* Mn$_{2}$CoAl intermetallic [P4mm], Rh-for-Co substitution, 1 in every 8 substituted: r²SCAN energy of substitution -0.9 eV
* magnesium vanadium oxide MgV$_{2}$O$_{6}$ [C2/m], P-for-O substitution (5-fold site), 1 in every 36 substituted: DFT-LDA (remark: doubtful: it includes the strain energy of another functional's geometry) energy of substitution 5.6 eV
* Ca$_{4}$AsBiO [I4mm], F-for-O substitution, 1 in every 5 substituted: WC (remark: doubtful: it includes the strain energy of another functional's geometry) energy of substitution 1.0 eV
* LaPt$_{4}$Ag intermetallic [F-43m], Cu-for-Pt substitution, 1 in every 16 substituted: HSE (remark: doubtful) energy of substitution 0.6 eV
* TiMnFe$_{4}$ intermetallic [F-43m], Sc-for-Ti substitution, 1 in every 4 substituted: AM05 (remark: doubtful: it includes the strain energy of another functional's geometry) energy of substitution 0.3 eV
* MgSc6SnN8 [P-42m], Bi substituting for Sn, 1 in 4: r²SCAN+D3(BJ)-ATM (remark: doubtful: it includes the strain energy of another functional's geometry) energy of substitution 2.5 eV
* hafnium niobium carbide HfNb$_{3}$C$_{4}$ [Cmmm], Ta-for-Nb substitution (site 1 of 2), 1 in every 12 substituted: GGA-PBEsol energy of substitution -0.2 eV
* AgHg2InS4 [Cm], Al substituting for Hg (site 1 of 2), 1 in 8: HSE energy of substitution -1.3 eV
* La$_{2}$RhBi$_{4}$ intermetallic [P-4m2], Si-for-Bi substitution (site 2 of 3), 1 in every 16 substituted: rev-vdW-DF2 energy of substitution 1.3 eV
* TaCr$_{2}$ intermetallic [Fd-3m], Re-for-Ta substitution, 1 in every 8 substituted: HSE (remark: doubtful: it includes the strain energy of another functional's geometry) energy of substitution 0.9 eV
* indium gallium aluminum phosphide In$_{4}$GaAl$_{3}$P$_{8}$ [Cm], Ge-for-Al substitution (site 2 of 2), 1 in every 6 substituted: HSE energy of substitution 2.4 eV
* GaCr$_{2}$C MAX phase, Zr-for-Ga substitution, 1 in every 8 substituted: r²SCAN energy of substitution -0.2 eV
* monoclinic Ga2S3 [Cc], Li substituting for Ga (site 1 of 2), 1 in 24: PET-OMat-S (machine-learned potential) energy of substitution 0.8 eV
* PdNiAu$_{2}$Sn$_{4}$ intermetallic [P2/m], Ge-for-Sn substitution (6-fold site), 1 in every 16 substituted: MACE-MPA-0 (machine-learned potential) energy of substitution 0.4 eV
* Hf2PdSi2 [Immm], As substituting for Si, 1 in 16: GGA-PBEsol energy of substitution 0.3 eV
* BNbO$_{4}$ [F-43m], N-for-O substitution, 1 in every 16 substituted: HSE (remark: doubtful: it includes the strain energy of another functional's geometry) energy of substitution 5.4 eV
* HfTi4N5 [I4/mmm], Zr substituting for Hf, 1 in 5: r²SCAN+SOC (remark: doubtful: it includes the strain energy of another functional's geometry) energy of substitution 0.1 eV
* gamma-Sr$_{2}$GeSe$_{4}$, I-for-Se substitution (3-fold site), 1 in every 16 substituted: GGA-PBEsol energy of substitution 0.5 eV
* MgScIrPt intermetallic [P4mm], Cd-for-Mg substitution, 1 in every 8 substituted: MACE-MPA-0 (machine-learned potential) energy of substitution 1.1 eV
* Cu$_{2}$AgPS$_{4}$ [Pmn2$_{1}$], Mo-for-P substitution, 1 in every 4 substituted: HSE energy of substitution 0.1 eV
* calcium silver gallium germanide Ca$_{2}$AgGa$_{3}$Ge$_{4}$ [C222], Li-for-Ga substitution (4-fold site), 1 in every 9 substituted: GGA-PBEsol energy of substitution -1.1 eV
* stannite Cu2HgSnSe4 [I-42m], Au substituting for Cu, 1 in 8: r²SCAN energy of substitution 0.8 eV
* WRh$_{3}$ intermetallic [P6$_{3}$/mmc], vanadium-for-W substitution, 1 in every 6 substituted: r²SCAN+rVV10 energy of substitution -0.6 eV
* Y$_{4}$SbAsSe$_{2}$ [P2/m], W-for-Sb substitution, 1 in every 4 substituted: r²SCAN energy of substitution 6.3 eV